Simulation summary

## gas-phase dissociative electron attachment e⁻ + Sn(OH)(dmap) → Sn(OH)⁻ + dmap, dmap: 1-dimethylamino-2-propoxo
B2GP-PLYP-D3(BJ)//ωB97X-D3(BJ) results
remark: not checked against measurements
thermochemical threshold energy at 0 K: 3.59 eV

## Ru(CH$_3$C(O)CHC(CH$_2$)O) moiety bound to the (10-11) face of elemental ruthenium
rev-vdW-DF2 results
shortest bond from adsorbate Ru to surface Ru: 2.51 Å
shortest bond from adsorbate C to surface Ru: 2.19 Å
shortest bond from adsorbate O to surface Ru: 2.08 Å
longest C-C bond length within the adsorbate: 1.51 Å
C-O bond length within the adsorbate: 1.34 Å
Ru-C bond length within the adsorbate: 2.18 Å

## loss of Cl⁻ from LuCl$_3$ on gas-phase electron attachment to leave neutral LuCl$_2$
r²SCAN-D4//ωB97X-D3(BJ) results
remark: not checked against measurements
thermochemical threshold energy at 0 K: 1.66 eV

## neutral Ag atom interacting with a neutral Te atom in vacuum, most stable electronic state found
scalar-relativistic r²SCAN results
energy of the next electron configuration found above the lowest (0.35 Å apart): 0.02 eV
energy of the next electron configuration found above the lowest (0.4 Å apart): 0.22 eV
energy of the next electron configuration found above the lowest (0.5 Å apart): 0.38 eV
energy of the next electron configuration found above the lowest (0.6 Å apart): 0.89 eV
energy of the next electron configuration found above the lowest (0.7 Å apart): 0.26 eV
energy of the next electron configuration found above the lowest (0.8 Å apart): 0.14 eV